Simulation summary

compound; method; remark; ionic part of the static dielectric constant
amorphous oxide of gallium and tin, metal atomic ratio 1:1; r2SCAN; "a learned potential made the glass; not checked against measurements; sensitive to soft modes"; 8.6